Simulation summary

When thermal ALD of NiAl on Al-terminated NiAl(100) from Ni(Me-amd)2, then AlI3, then H2 (doses: 10 Pa for 2 s then 100 Pa for 10 s then 100 Pa for 10 s, with 5 s purges, Me-amd: N,N'-dimethylacetamidinate) is calculated with a mean-field microkinetic model on rev-vdW-DF2 (worse than guessing on published processes) (remark: this model missed its lab check; growth from the precursor alone may be false; the precursor already loosens a ligand as it lands; the model has no sink for the precursor's carbon, so any that stays limits growth; by-products leave only because the model's crowding weakens their binding; unlimited, CVD-like growth from an endless supply of gas, off the film's composition, with solid C favoured; not yet steady), the net growth per cycle (GPC) of Al at 200 °C is 0.00 atoms/nm² and the net growth per cycle (GPC) of Ni at 200 °C is 23 atoms/nm².
When thermal ALD of CuAl2 on Al/Cu-terminated θ-CuAl2(101) from Cu(P(CH3)3)Cp, then Al(N(CH3)2)3, then H2 (doses: 10 Pa for 2 s then 100 Pa for 10 s then 100 Pa for 10 s, with 5 s purges) is calculated with a mean-field microkinetic model on RPBE//rev-vdW-DF2 (worse than guessing on published processes) (remark: this model missed its lab check; the precursor already loosens a ligand as it lands; the model has no sink for the precursor's carbon, so any that stays limits growth; saturation is unsure, as dense layers rebuild the surface; no growth of CuAl2, with solid C favoured; that may be false, as this functional puts deposition too far uphill), the net growth per cycle (GPC) of Al at 100 °C is 0.00 atoms/nm² and the net growth per cycle (GPC) of Cu at 100 °C is 0.012 atoms/nm².